DFT results

DFT (LDA) run on wurtzite AlN doped with B (8.33% of all cation sites), with the dopants restricted to alternating c-planes, stress-free, Al44B4N48 cell, uniform polarization reversal through the layered hexagonal structure finished: half the switched polarization along c = 140.2 μC/cm²
DFT-r2SCAN run on wurtzite ZnO with 33.3% Mg on the cation sublattice, (0001) film at -3% biaxial strain, one quasi-random Zn32Mg16O48 cell, uniform polarization reversal through the layered hexagonal structure finished: half the switched polarization along c = 95.3 μC/cm²
DFT-r2SCAN run on wurtzite Al0.75Sc0.25N with 8.33% Y on the cation sublattice, (0001) film at -3% biaxial strain, one quasi-random Al32Sc12Y4N48 cell, uniform polarization reversal through the layered hexagonal structure finished: half the switched polarization along c = 126.9 μC/cm²
DFT-r2SCAN run on wurtzite AlN with 16.7% Sc on the cation sublattice, (0001) film at -1% biaxial strain, one quasi-random Al40Sc8N48 cell, uniform polarization reversal through the layered hexagonal structure finished: half the switched polarization along c = 128.9 μC/cm²
r2SCAN+rVV10 run on wurtzite GaN with 16.7% Y on the cation sublattice, (0001) film at +1% biaxial strain, one quasi-random Ga40Y8N48 cell, uniform polarization reversal through the layered hexagonal structure finished: half the switched polarization along c = 116.0 μC/cm², mean anion displacement relative to the cations = 1.187 Å, mean effective charge of an anion over its switching displacement = -3.03 e
DFT (LDA) run on wurtzite AlN with Sc on 25% of the cation sites, (0001) film at +1% biaxial strain, one quasi-random Al36Sc12N48 cell, uniform polarization reversal through the layered hexagonal structure finished: half the switched polarization along c = 109.4 μC/cm²
DFT-r2SCAN run on wurtzite Al0.67Sc0.33N with 8.33% B on the cation sublattice, (0001) film at -1% biaxial strain, one quasi-random Al28Sc16B4N48 cell, uniform polarization reversal through the layered hexagonal structure finished: half the switched polarization along c = 105.9 μC/cm²
DFT-PBEsol run on wurtzite GaN with 45.8% Sc on the cation sublattice, stress-free, one quasi-random Ga26Sc22N48 cell, uniform polarization reversal through the layered hexagonal structure finished: half the switched polarization along c = 107.8 μC/cm²
r2SCAN+rVV10 run on wurtzite GaN with 16.7% Sc on the cation sublattice, (0001) film at +3% biaxial strain, one quasi-random Ga40Sc8N48 cell, uniform polarization reversal through the layered hexagonal structure finished: half the switched polarization along c = 113.2 μC/cm², mean anion displacement relative to the cations = 1.108 Å, mean effective charge of an anion over its switching displacement = -3.11 e
DFT-PBEsol run on wurtzite Al0.67Sc0.33N with 33.3% Ga on the cation sublattice, stress-free, one quasi-random Sc16Al16Ga16N48 cell, uniform polarization reversal through the layered hexagonal structure finished: half the switched polarization along c = 114.4 μC/cm²
DFT (LDA) run on wurtzite GaN with 41.7% Gd on the cation sublattice, stress-free, one quasi-random Ga28Gd20N48 cell, uniform polarization reversal through the layered hexagonal structure finished: half the switched polarization along c = 103.8 μC/cm²
DFT (LDA) run on wurtzite ZnO doped with Mg (25% of all cation sites), with the dopants restricted to alternating c-planes, stress-free, Zn36Mg12O48 cell, uniform polarization reversal through the layered hexagonal structure finished: half the switched polarization along c = 85.4 μC/cm²